Simulation summary

With r²SCAN, we obtain for huntite-type YGa3(BO3)4 (R32) a mean atomic volume of 9.6 Å³ per atom.